DFT results

Calculations on interstitial fluorine atom at the Frank partial dislocation bounding an extrinsic stacking fault in cubic silicon [Fd-3m, cubic] (Burgers vector 1/3⟨111⟩, line along ⟨110⟩, fault plane (111), core structure: 5/7 ring, with every atom fourfold, one defect per 15.4 Å of line) with dielectric-dependent r²SCAN hybrid on r²SCAN geometries (remark: the same calculation in r2SCAN missed its lab check) yield a binding energy to the dislocation (positive if they attract, charge +1) of 1.20 eV.